Simulation summary

PBEsol gives Mo36Si54O10 (amorphous) (melt-quenched) (remark: its elements have begun to separate, so it may depend on the cell's size; a learned potential made the glass) a typical nearest O–O distance of 2.49 Å, a representative nearest-Mo distance for O atoms of 2.94 Å, a representative nearest-Si distance for O atoms of 1.66 Å, a typical nearest Mo–Mo distance of 2.82 Å, a representative nearest-Si distance for Mo atoms of 2.45 Å and a typical nearest Si–Si distance of 2.48 Å.
PBEsol predicts that Ti54Al36O10 (amorphous) (melt-quenched) (remark: a learned potential made the glass) has a typical nearest O–O distance of 2.74 Å, a representative nearest-Al distance for O atoms of 3.07 Å, a representative nearest-Ti distance for O atoms of 1.98 Å, a typical nearest Al–Al distance of 2.62 Å, a representative nearest-Ti distance for Al atoms of 2.67 Å and a typical nearest Ti–Ti distance of 2.72 Å.
PBEsol predicts that randomly located oxygen interstitial defects (O_i) in hexagonal VSi2 (space group P6222) (12.2 per 100 lattice sites, begun with parallel moments) (remark: the interstitials may not be on their most stable site) has a typical nearest-neighbour O–O separation of 3.09 Å, a typical dNN(O→V) of 2.00 Å, a typical dNN(O→Si) of 1.74 Å, a typical nearest-neighbour V–V separation of 2.98 Å, a typical dNN(V→Si) of 2.46 Å and a typical nearest-neighbour Si–Si separation of 2.47 Å.